DFT results

According to PBE, Ni₂AlFe [P4/mmm, No. 123] has a net magnetic moment μ of 0.84 μ_B/atom.
At the PW91 level, Ir₃Co [Cmmm, No. 65] (+2.25% equibiaxial strain in (001)) shows a net magnetic moment μ of 0.00 μ_B/atom.
At the MS2 level, RhCo [R3̄m, No. 166] shows a net magnetic moment μ of 1.21 μ_B/atom.
According to LDA, AuCo₂Sn [P6̄m2, No. 187] (magnetic ordering: ferromagnetic) has a net magnetic moment μ of 0.60 μ_B/atom.
According to r²SCAN, KCoFeF₆ [P321, No. 150] has a net magnetic moment μ of 0.22 μ_B/atom.
At the PBE level, Mn₃Ni₃AsP₂ [P6̄, No. 174] (remark: not the ground state) shows a net magnetic moment μ of 0.81 μ_B/atom.
According to PBEsol, HfVO₂S₂ [Cmmm, No. 65] (under 16 GPa) has a net magnetic moment μ of 0.15 μ_B/atom.
At the PW91 level, rutile vanadium(IV) oxide [P4₂/mnm, No. 136] (+1% [001] uniaxial strain) shows a net magnetic moment μ of 0.33 μ_B/atom.
According to PBE, Y₂NiGa₈ [P4/mmm, No. 123] has a net magnetic moment μ of 0.00 μ_B/atom.
At the PBEsol level, layered Li₂MnO₃ [C2/m, No. 12] (+0.75% [100] uniaxial strain) (remark: not the ground state) shows a net magnetic moment μ of 0.50 μ_B/atom.
According to PBE0, CsRbMnCl4 [I4mm] (spins ferromagnetic) has a net magnetic moment μ of 0.71 μ_B/atom.
At the r²SCAN+rVV10 level, VSnSe₄ [P2/m, No. 10] (with the lattice vectors of VSnS₄) shows a net magnetic moment μ of 0.19 μ_B/atom.
At the LDA level, Ti₂Si₃C₃Sn₂ [P3m1, No. 156] shows a net magnetic moment μ of 0.06 μ_B/atom.
At the PBE+U level, Sr₃VO₅ [I4/mcm, No. 140] shows a net magnetic moment μ of 0.00 μ_B/atom.
At the PBE+U level, Cs₂KMn₂F₉ [P6₃/mmc, No. 194] shows a net magnetic moment μ of 0.57 μ_B/atom.
At the PBE level, Mn₃SSe₂ [C2/m, No. 12] (+1.5% equibiaxial strain in (010)) shows a net magnetic moment μ of 0.00 μ_B/atom.